- W₆RhPt (space group No. 123): GGA-PBEsol mass per unit volume 19.06 g/cm^3, average nearest-neighbor distance ⟨d_NN⟩ 2.777 Å, length of lattice vector a 3.937 Å, cell parameter along the c axis 7.876 Å, mean bond length between the Rh site and its 12 nearest neighbours 2.778 Å
- GaAl₂P₃ (space group No. 44): HSE06@PBE computed smallest valence-to-conduction band gap at the same k-point 2.659 eV
- In₂GaAlO₆ (space group No. 146), +3% biaxial strain in the (10-10) plane: GGA-PBEsol computed bandgap 1.7 eV
- MoReS2Se2 (space group P-6m2), -0.75% uniaxial strain along [11-20]: PBE+D3(BJ) electronic density of states near the Fermi level (within about 0.2 eV) 0.367 states/eV per atom, E(ε) − E(0) 0.586 meV atom⁻¹, applied uniaxial stress (σ > 0 for tension) -1.382 GPa
- Ga4PN3 (space group P-43m): GGA-PBEsol B_0 147 GPa
- K₂VW₅O₁₈ (space group No. 65): PBE+U largest on-site spin moment 0.960 μ_B
- SnBiSbTe₄, two-dimensional structure, +1% uniaxial strain in its plane, at right angles to a shortest lattice vector: HSE06@PBE computed bandgap 0.9 eV
- WSeTe (space group No. 186): DFT-LDA computed bandgap 0.8 eV
- NbMo2 (space group P-3m1): MACE-MPA-0 (machine-learned potential) lowest zone-centre optic mode frequency (negative when imaginary) 187.1 cm⁻¹
- Hf₄WSi₅ (space group No. 166), at 6 GPa: r2SCAN meta-GGA electronic density of states near the Fermi level (within about 0.2 eV) 0.226 states/eV per atom
- Fe₃CoPdNi (space group No. 99): EAM (force field) (remark: doubtful: it relaxed to a cell whose proportions differ from the given one's by over 8%) elastic tensor component C44 107.2 GPa
- AgPO3 (space group Fd-3m): r2SCAN meta-GGA formation energy per atom -1.3 eV per atom
- Ru₂IrNi (space group No. 25), +1.5% uniaxial strain along [100], other dimensions held: GGA-PBEsol electronic density of states near the Fermi level (within about 0.2 eV) 1.184 states/eV per atom, mean carrier speed at the Fermi energy 3.103 10⁵ m/s, E(ε) − E(0) 4.479 meV atom⁻¹, applied uniaxial stress (σ > 0 for tension) 7.595 GPa
- PbSnO₂ (space group No. 28), +1% biaxial strain in the (001) plane: DFT-LDA mean atomic volume 18 Å³/atom
- Al₄NP₃ (space group No. 160): GGA-PBE computed smallest valence-to-conduction band gap at the same k-point 0.412 eV
- MnSeTe (space group No. 14), -2.4% uniaxial strain along [001]: PET-OMat-S (machine-learned potential) mean atomic volume 19 Å³/atom